Ru [Fm-3m]; r²SCAN+rVV10; density of states within about 0.4 eV of the Fermi level 1.057 states/eV per atom
Zr4NiCo [I422]; HSE06; density of states within about 0.4 eV of the Fermi level 0.814 states/eV per atom; highest zone-centre vibration of the computed cell 203.7 cm⁻¹
Sc6CuAuIn4 [I4/mmm, #139], ε_biax = +1.5% in the (001) plane; r²SCAN+D3(BJ)-ATM; density of states within about 0.4 eV of the Fermi level 0.696 states/eV per atom; energy relative to the unstrained cell 1.504 meV/atom; mean in-plane stress, positive in tension 0.910 GPa
Fe4CoNiB4 [C2/m, #12]; LDA; density of states within about 0.4 eV of the Fermi level 1.028 states/eV per atom; spin polarisation near the Fermi level -46.20 %; largest spin moment on one atom 1.434 μB
Pt5S3Se5Te2 [P3m1, #156]; rVV10; density of states within about 0.4 eV of the Fermi level 0.318 states/eV per atom; shear modulus (Hill average) 24.77 GPa; Young's modulus (Hill average) 63.58 GPa; elastic constant C11 148.8 GPa; elastic constant C12 51.20 GPa; elastic constant C13 31.41 GPa
MgIn3Sc4Ni2 [Amm2]; r²SCAN+rVV10; density of states within about 0.4 eV of the Fermi level 0.642 states/eV per atom; energy of mixing from Mg2Sc2Ni and In2Sc2Ni in the I4/mmm structure -49.50 meV/atom
Sr2Pt3Zn [R-3m, #166]; PBEsol; density of states within about 0.4 eV of the Fermi level 0.345 states/eV per atom; highest zone-centre vibration of the computed cell 206.7 cm⁻¹
Ta3Pb [Cmmm]; r²SCAN (remark: doubtful); density of states within about 0.4 eV of the Fermi level 0.681 states/eV per atom; highest zone-centre vibration of the computed cell 185.5 cm⁻¹
In6Al2N5As3 [Cm]; PBEsol; density of states within about 0.4 eV of the Fermi level 0.130 states/eV per atom
Nb3WS8 [R3m, #160]; PBEsol+SOC; density of states within about 0.4 eV of the Fermi level 0.575 states/eV per atom
Sr2Au4ZnAgAl4 [C2/m, #12]; PBEsol; density of states within about 0.4 eV of the Fermi level 0.340 states/eV per atom
Hf3Zr2TiAu3Cu3 [Cmm2, #35]; HSE06; density of states within about 0.4 eV of the Fermi level 0.427 states/eV per atom; energy of mixing from HfTiAuCu and HfZrAuCu in the P4mm structure 8.860 meV/atom
Zr2Ti [I4/mmm]; LDA; density of states within about 0.4 eV of the Fermi level 1.665 states/eV per atom
LaMn2Al2C [P4/mmm, #123]; r²SCAN (remark: doubtful: the run may have ended in a false, metastable or unconverged electronic or spin state); density of states within about 0.4 eV of the Fermi level 0.505 states/eV per atom; spin polarisation near the Fermi level -3.83 %; largest spin moment on one atom 1.590 μB
Co4AlSi3 [Im-3m, #229]; LDA (VWN); density of states within about 0.4 eV of the Fermi level 0.660 states/eV per atom; spin polarisation near the Fermi level -22.98 %; largest spin moment on one atom 0.514 μB
InScTe [P4/nmm, #129]; HSE06; density of states within about 0.4 eV of the Fermi level 0.503 states/eV per atom
Nb2V3Al [R-3m]; PBEsol; density of states within about 0.4 eV of the Fermi level 1.071 states/eV per atom
HfScAu8Zn2 [P-1]; PBEsol; density of states within about 0.4 eV of the Fermi level 0.337 states/eV per atom; shear modulus (Hill average) 40.05 GPa; Young's modulus (Hill average) 110.3 GPa; highest zone-centre vibration of the computed cell 235.2 cm⁻¹; energy of mixing from HfAu4Zn and ScAu4Zn in the C2/m structure -3.293 meV/atom; Poisson's ratio (Hill average) 0.377
Ti4S3Se3Te2 [P3m1]; rVV10; density of states within about 0.4 eV of the Fermi level 0.511 states/eV per atom; shear modulus (Hill average) 17.03 GPa; Young's modulus (Hill average) 44.04 GPa; elastic constant C11 96.87 GPa; elastic constant C12 26.81 GPa; elastic constant C13 14.29 GPa
Sr2Ni2SiGe5 [Amm2, #38]; PBEsol; density of states within about 0.4 eV of the Fermi level 0.335 states/eV per atom; shear modulus (Hill average) 48.19 GPa; Young's modulus (Hill average) 122.2 GPa; highest zone-centre vibration of the computed cell 323.9 cm⁻¹; energy of mixing from SrNiSi3 and SrNiGe3 in the I4mm structure 7.355 meV/atom; Poisson's ratio (Hill average) 0.268
Sc2TiNbO7 [Cm, #8]; HSE06 (remark: doubtful: a missing or small moment may come from starting with too little spin, or none); density of states within about 0.4 eV of the Fermi level 0.147 states/eV per atom
Hf2Pd3PtAu2 [C222]; PBEsol; density of states within about 0.4 eV of the Fermi level 0.291 states/eV per atom; shear modulus (Hill average) 85.68 GPa; Young's modulus (Hill average) 225.6 GPa; highest zone-centre vibration of the computed cell 191.3 cm⁻¹; energy of mixing from HfPd2Au and HfPt2Au in the I4/mmm structure -6.645 meV/atom; Poisson's ratio (Hill average) 0.316
GeTeSe [P3m1, #156]; PBEsol; density of states within about 0.4 eV of the Fermi level 0.578 states/eV per atom; highest zone-centre vibration of the computed cell 185.0 cm⁻¹
Mo2IrRh [P4/mmm, #123]; r²SCAN; density of states within about 0.4 eV of the Fermi level 0.570 states/eV per atom; highest zone-centre vibration of the computed cell 221.0 cm⁻¹; energy of mixing from MoIr and MoRh in the P4/mmm structure -6.329 meV/atom